Simulation summary

triclinic CrTi3Sb2P6O24 in P1 was studied in r2SCAN+U, where its electron effective mass m* equals 22.00 mₑ.
Within r²SCAN, orthorhombic barium lanthanum titanium oxide (BaLa2Ti3O10) in Cmcm is found to have an electron effective mass m* of 0.73 mₑ.
Within r2SCAN+rVV10, orthorhombic K5OBrCl2 in Immm is found to have an electron effective mass m* of 0.46 mₑ.
Li2CaPbBr6 in R3 was studied in r2SCAN+rVV10, where its electron effective mass m* equals 1.10 mₑ.
Within r²SCAN, cubic sodium lithium protactinium oxide (NaLi3Pa4O12) in Im-3 is found to have an electron effective mass m* of 3.90 mₑ.
MgGeN2 in I-42d was studied in r²SCAN, where its electron effective mass m* equals 0.26 mₑ.
Within r²SCAN, orthorhombic bismuth magnesium vanadium oxide (BiMg2VO6) in Pnma is found to have an electron effective mass m* of 2.60 mₑ.
Within r²SCAN, trigonal potassium palladium aluminum fluoride (KPdAlF6) in P312 is found to have an electron effective mass m* of 46.00 mₑ.